Calculated properties

Task: estimate the rev-vdW-DF2 result for CH2CHCHCH adsorbed on the Ru(10-15) surface.
Answer: shortest C-Ru distance (adsorbate C, surface Ru) 2.08 Å, shortest H-Ru distance (adsorbate H, surface Ru) 1.81 Å, maximum C-H bond length within the adsorbate 1.22 Å and longest intra-adsorbate C-C bond length 1.48 Å